Simulation summary

the gas-phase protolysis MoOClI3 + HI → MoOI4 + HCl by ωB97X-D3(BJ) => Mo-Cl distance (reacting bond in the first reactant) 2.25 Å, Mo-Cl Mayer bond order (reacting bond in the first reactant) 1.04, Hirshfeld charge on the Mo in the first reactant 0.60 e, H-I distance (reacting bond in the second reactant) 1.61 Å, H-I Mayer bond order (reacting bond in the second reactant) 0.99
gas-phase abstraction Mo((CH3)3CN)2Cl2 + H → Mo((CH3)3CN)2Cl + HCl by ωB97X-D3(BJ) => Mo-Cl distance (reacting bond in the first reactant) 2.29 Å, Mo-Cl Mayer bond order (reacting bond in the first reactant) 0.93, Hirshfeld charge on the Mo in the first reactant 0.70 e
the product complex of the gas-phase ligand exchange MoH2(O)Cl2 + AlH3 → MoH3(O)Cl + AlH2Cl, singlet by ωB97X-V => Mo-Cl distance (bond that the reaction breaks) 4.34 Å, Mo-Cl Mayer bond order (bond that the reaction breaks) 0.00, Al-H distance (bond that the reaction breaks) 3.62 Å, Al-H Mayer bond order (bond that the reaction breaks) 0.00, Mo-H distance (bond that the reaction forms) 1.68 Å, Mo-H Mayer bond order (bond that the reaction forms) 0.88